crystal, case, method, remark, result
an As dangling bond (backed by two Ga and one As) with added OH near the interface of Al2O3 on As-terminated GaAs(001), "1.2 Å into the GaAs from interface 2, the lower As-terminated (001) face of GaAs against Al2O3", HISS, "one site in one model; the site was built around H, so may be tight; a lower structure may be missing; the passivant doesn't stay bonded at the defect; the defect moves or rebonds away from this site; its depth differs with its charge; not checked against measurements", "binding energy relative to an isolated OH radical (positive if bound), EF at the middle of the GaAs gap 3.88 eV; OH binding energy (positive = bound), free-radical reference, Fermi level at the bottom of the GaAs conduction band 4.69 eV"
amorphous In-Ga-Zn-O (In:Ga:Zn = 3:2:1), "O atom (bonded to 2 In and 2 Zn; to 2 In, 1 Ga and 2 Zn without the defect; 3.25 Å from the defect) at interstitial H (charge -1; as H on metal; nearest metals Zn at 1.8 Å, In at 1.8 Å, In at 2.7 Å, Zn at 3.3 Å and Zn at 3.3 Å)", LAK on r²SCAN geometries, such values missed their lab check; a learned potential made the glass; usually not the lowest form at this charge, NQCC C_Q for ¹⁷O 1.59 MHz